hexagonal TaNbC<sub>2</sub>(11-20) (space group P-6m2), 7.4 Å film by GGA-PBE → density of states N(E) averaged over approximately E<sub>F</sub> ± 0.2 eV 0.518 states/eV per atom
orthorhombic GeSnO<sub>4</sub>(010) (space group Cmmm), 9.8 Å film by CHGNet 0.3.0+D3(BJ) (machine-learned potential) → surface energy 1.2 J m⁻²
orthorhombic MgGaAlO<sub>4</sub> (space group Imma), neutral O vacancy (V<sub>O</sub>) (next to 2 Al, 1 Ga and 1 Mg), 28-atom cell, from the pure elements by MACE-MPA-0 (machine-learned potential) → energy of formation 6.6 eV
2H-tungsten disulfide, S-site Sb (Sb<sub>S</sub>), under +2.4% of biaxial strain in the (0001) plane, 1 in 16 by HSE06 hybrid DFT (remark: doubtful) → total magnetic moment per cell 0.500 Bohr magnetons, largest single-site spin moment (m<sub>max</sub>) 0.090 Bohr magnetons
orthorhombic In<sub>2</sub>SeS (space group Pmn2<sub>1</sub>), neutral In vacancy (V<sub>In</sub>) (next to 1 In and 3 Se), 32-atom cell, from the pure elements by PET-OMat-S (machine-learned potential) (remark: doubtful: it relaxed to a cell whose proportions differ from the given one's by over 8%) → energy of formation 2.5 eV
tetragonal ThSiS (space group I4/mmm), S-site Cl (Cl<sub>S</sub>), 1 in 10 by r2SCAN meta-GGA → density of states N(E) averaged over approximately E<sub>F</sub> ± 0.4 eV 0.234 states/eV per atom
orthorhombic Sn<sub>2</sub>SiGeO<sub>8</sub> (space group Immm), O-site P (P<sub>O</sub>) (next to 1 Ge, 1 Si and 1 Sn), 1 in 16 by HSE06 hybrid DFT → calculated largest E<sub>g</sub> near the Fermi energy 1.484 eV, calculated gap between the highest occupied and lowest unoccupied levels 1.484 eV, total magnetic moment per cell 1 Bohr magnetons, largest single-site spin moment (m<sub>max</sub>) 0.427 Bohr magnetons
rhombohedral YScO<sub>3</sub> (yttrium scandate) (space group R3) by RPBE → volume per atom 14 Å^3/atom